{"compound": "HfTiMoZn", "space_group": "P4mm", "method": "DFT (PBEsol)", "ρ(300 K) [uOhm cm]": 31}
{"compound": "WMoRhCu", "space_group": "Pmmm", "method": "r2SCAN meta-GGA", "ρ(300 K) [uOhm cm]": 35}
{"compound": "RuPt3", "space_group": "Cmmm", "method": "r2SCAN meta-GGA", "ρ(300 K) [uOhm cm]": 18}
{"compound": "CaGeN", "space_group": "P4/nmm, tetragonal", "method": "r2SCAN meta-GGA", "ρ(300 K) [uOhm cm]": 22}
{"compound": "K", "space_group": "Im-3m, cubic", "system": "+2% biaxial strain in the (001) plane, other dimensions held", "method": "DFT (PBEsol)", "ρ(300 K) [uOhm cm]": 8, "lab value": "unstrained K (bcc, Im-3m): resistivity 7 μΩ cm"}
{"compound": "B4TaTi", "space_group": "Pmma, orthorhombic", "system": "2 + 2 superlattice", "method": "r2SCAN meta-GGA", "ρ(300 K) [uOhm cm]": 6}
{"compound": "BaPPt", "space_group": "P-6m2, hexagonal", "method": "DFT (PBEsol)", "ρ(300 K) [uOhm cm]": 48}
{"compound": "CNb2", "space_group": "P-3m1, trigonal", "method": "DFT (PBEsol)", "ρ(300 K) [uOhm cm]": 35, "lab value": "CNb2 (hcp, P63/mmc): resistivity 65 μΩ cm (298 K)"}
{"compound": "MgNiY2", "space_group": "P4/mmm, tetragonal", "method": "DFT (PBEsol)", "remark": "doubtful", "ρ(300 K) [uOhm cm]": 28}
{"compound": "Al5Rh", "space_group": "P4/mmm, tetragonal", "method": "r2SCAN meta-GGA", "ρ(300 K) [uOhm cm]": 8}
{"compound": "MgYZn2", "space_group": "Fm-3m, cubic", "method": "r2SCAN meta-GGA", "ρ(300 K) [uOhm cm]": 11}
{"compound": "PtNiGe", "space_group": "P4/nmm", "method": "DFT (PBEsol)", "ρ(300 K) [uOhm cm]": 12}